Simulation summary

Compound; Symmetry; Functional; Result
MgY4I; P-6m2, hexagonal; r2SCAN; volume 31.5 Å³ per atom
AlMnTi; Imma, orthorhombic; r2SCAN; magnetic moment 0.56 μB per atom